{"compound": "unterminated amorphous InGaZnO4", "system": "reaction WF6 → WF5* + F* (dissociative adsorption), A_cell = 1.16 nm²", "method": "r2SCAN+rVV10", "remark": "one patch of a glass that a learned potential made; other bonds change too; charges from the smooth valence density", "total Bader charge of the atoms that came from the gas, at the transition state [e]": -0.47}
{"compound": "clean monoclinic HfO2(-111)", "system": "reaction Si2Cl6 → SiCl3* + SiCl3* (dissociative adsorption; SiCl3 = trichlorosilyl), A_cell = 1.31 nm²", "method": "r2SCAN+rVV10", "remark": "charges from the smooth valence density", "total Bader charge of the atoms that came from the gas (after the step, with any gaseous product gone) [e]": 1.55}
{"compound": "β-Si3N4(0001) with 6.0 OH and 6.0 NH per nm²", "system": "etch step (*N)2Si(OH)2 + H2O(g) → (*N)Si(OH)3 + *NH (H2O breaking the Si-N back bond, with a neighbouring group of the surface as the proton's relay; once the site has reacted with 1 H2O; the site also has a dative bond to *NH2), 1.50 nm² cell", "method": "r2SCAN+rVV10", "remark": "includes the relief of any strain from the step before; other bonds change too; the surface is metastable, as it has a lower form; charges from the smooth valence density", "total Bader charge of the gas-derived atoms in the adsorbed product state [e]": -0.32}
{"compound": "bare α-quartz SiO2(0001), dangling bonds closed as Si–O–Si bridges", "system": "etch step (*O)4Si + HCl(g) → (*O)3SiCl + *OH (HCl breaking the Si-O back bond), A_cell = 1.44 nm²", "method": "r2SCAN+rVV10", "remark": "charges from the smooth valence density", "total Bader charge of the gas-derived atoms in the adsorbed product state [e]": -0.06}
{"compound": "bare MgO(100)", "system": "etch step PF3(g) → F (on 2 Mg) + PF2 (on 2 Mg and 1 O), with the surface's Mg-O parted (PF3 breaking its P-F bond), 1.41 nm² cell", "method": "r2SCAN+rVV10", "remark": "the saddle covers only a later part of the step; the saddle may be that of another motion; charges from the smooth valence density", "total Bader charge of the gas-derived atoms at the transition state [e]": -0.23}
{"compound": "bare anatase TiO2(101)", "system": "reaction Sn(NMe2)4 → Sn(NMe2)3* + NMe2* (dissociative adsorption), A_cell = 1.16 nm²", "method": "r2SCAN+rVV10", "remark": "crowded by its periodic images; charges from the smooth valence density", "total Bader charge of the atoms that came from the gas, at the transition state [e]": 0.30}
{"compound": "uncovered InAs (110) crystal face", "system": "etch step CH2F2(g) → CH2F (on 1 As) + F (on 1 In) (CH2F2 breaking its C-F bond), A_cell = 1.57 nm²", "method": "r2SCAN+rVV10", "remark": "charges from the smooth valence density", "total Bader charge of the gas-derived atoms at the transition state [e]": -0.28, "total Bader charge of the gas-derived atoms in the adsorbed product state [e]": -0.92}
{"compound": "fluorinated monoclinic ZrO2(001), with 7.5 bridging F per nm²", "system": "etch step HF(g) → F (on 1 Zr) + H (on 1 O) (HF splitting its H-F bond, starting over Zr and O), A_cell = 1.07 nm²", "method": "r2SCAN+rVV10", "remark": "charges from the smooth valence density", "total Bader charge of the gas-derived atoms in the adsorbed product state [e]": -0.03}